{"compound": "MgZn₅O₆", "space_group": "#8", "system": "copper-for-zinc substitution (Cu_Zn) (site 5 of 5), 1 out of 15", "method": "r2SCAN+D3(BJ)", "remark": "doubtful: it includes the strain energy of another functional's geometry", "substitutional energy [eV]": 2.67}
{"compound": "HfPtSi₂", "space_group": "#31", "system": "germanium-for-silicon substitution (Ge_Si) (next to 3 Hf, 4 Pt and 3 Si), 1 out of 16", "method": "PBEsol", "substitutional energy [eV]": 0.52}
{"compound": "ScSbSe₂Te", "space_group": "#160", "system": "iodine-for-selenium substitution (I_Se) (6-fold site), 1 out of 14", "method": "PBE+D3(BJ)", "substitutional energy [eV]": 0.96}
{"compound": "TaWSSe3", "space_group": "P3m1", "system": "Te substituting for S, 1 in 4", "method": "LDA", "remark": "doubtful: it includes the strain energy of another functional's geometry", "substitutional energy [eV]": 1.52}
{"compound": "K2NiF4-type Rb₂MgF₄", "system": "sodium-for-magnesium substitution (Na_Mg), 1 out of 5", "method": "PET-OMat-S (machine-learned potential)", "substitutional energy [eV]": 4.66}
{"compound": "TaWS₂Se₂", "space_group": "#156", "system": "arsenic-for-sulfur substitution (As_S) (next to 3 W), 1 out of 8", "method": "PBE+D3(BJ)", "substitutional energy [eV]": 1.97}
{"compound": "Zr₂Sn₂S₃Se₅", "space_group": "#1", "system": "bromine-for-selenium substitution (Br_Se) (site 4 of 5), 1 out of 10", "method": "r2SCAN", "remark": "doubtful: it includes the strain energy of another functional's geometry", "substitutional energy [eV]": -0.20}
{"compound": "wurtzite Si₀.₅Ge₀.₅", "space_group": "#186", "system": "indium-for-silicon substitution (In_Si), 1 out of 18", "method": "r2SCAN", "remark": "doubtful: it includes the strain energy of another functional's geometry", "substitutional energy [eV]": 0.77}